Simulation summary

Calculations on a Mg₂Ta₂O₇(100) slab (P-1) (Mg-terminated, with O beneath, from the bulk band edges) with HSE06 yield an ionization potential of 7.87 eV. With HSE06, we obtain for an Al₂BiAs(001) slab (I-42d) (terminated by half a layer of Al, with BiAs beneath, from the bulk band edges) an ionization potential of 5.34 eV. Calculations on a (111)-oriented surface of TiBO₃ (titanium(III) borate) (C2/c) (O-terminated, with TiBO beneath, from the bulk band edges) with HSE06 yield an ionization potential of 5.47 eV. Calculations on the (211) surface of Ta2O5 (Pmma) (ending in half a plane of O over half a plane of O, half a plane of O and O, from the bulk band edges) with r2SCAN yield an ionization potential of 8.64 eV. With HSE06, we obtain for the (010) surface of LaGaOS2 (Pbcm) (ending in S over La, from the bulk band edges) an ionization potential of 6.42 eV. Calculations on a (101)-oriented surface of Mg(OH)F (magnesium hydroxide fluoride) (Pnma) (H-terminated, with F beneath, from the bulk band edges) with r2SCAN yield an ionization potential of 6.93 eV. With HSE06, we obtain for a Hg₃CdS₄(110) slab (I-42m) (HgCdS₂-terminated, with Hg₂S₂ beneath, from the bulk band edges) an ionization potential of 6.19 eV. With r2SCAN+rVV10, we obtain for the (010) surface of SnP2O3Cl8 (P-1) (ending in Cl over Cl, Cl and Cl, from the bulk band edges) an ionization potential of 7.66 eV. Calculations on a GaRuSbO₆(100) slab (P4₂nm) (terminated by 3 O, with GaRuSb beneath, from the bulk band edges) with HSE06 yield an ionization potential of 8.15 eV. Calculations on a RbCd(CO₃)F(0001) slab (P-6m2) (CdCO₃-terminated, with RbF beneath, from the bulk band edges) with HSE06 yield an ionization potential of 7.09 eV. Calculations on the (10-11) surface of MgCN2 (P63/mmc) (ending in half a plane of Mg over N, from the bulk band edges) with HSE06 yield an ionization potential of 5.21 eV. With HSE06, we obtain for the (001) surface of Sr2Mg(BO3)2 (C2/m) (ending in Sr over 2 O, from the bulk band edges) an ionization potential of 5.14 eV. With r2SCAN, we obtain for the (001) surface of LuRu3O9 (P21/m) (ending in 2 O over 2 O and Ru2O, from the bulk band edges) an ionization potential of 7.01 eV. Calculations on a Na₂CaP₂S₆·8H₂O(10-1) slab (C2/c) (terminated by 4 H, with S beneath, from the bulk band edges) with r2SCAN+rVV10 yield an ionization potential of 5.70 eV. With HSE06, we obtain for a BaLa₂Cr₂TiO₉(110) slab (Cmmm) (CrO₂-terminated, with La beneath, from the bulk band edges) an ionization potential of 5.78 eV. With HSE06, we obtain for a double perovskite La₂CoFeO₆(10-14) slab (R-3) (terminated by 2 O, with La₂CoFeO₂ beneath, from the bulk band edges) an ionization potential of 6.68 eV.